DFT results

Task: estimate the HSE06 on r²SCAN geometries result for an In atom (neighbours O at 2.05, 2.12, 2.14 and 2.22 Å; nearest metal Zn at 3.01 Å; 1.94 Å from the defect) with the most spin in its sphere at an O vacancy (charge +1; the missing O was bonded to 3 In; nearest metals In at 1.9 Å, In at 2.0 Å, In at 2.2 Å, Zn at 3.1 Å and In at 3.2 Å) in InGaZnO4 with an amorphous structure (remark: a learned potential made the glass; it may ionize in a larger cell; this form is never the stable one in HSE06).
Answer: s-projected atomic spin population (PAW sphere) 0.109 electrons, p-orbital spin population in the atom's PAW sphere 0.060 electrons and d component of the site-projected spin magnetisation (PAW sphere) 0.011 electrons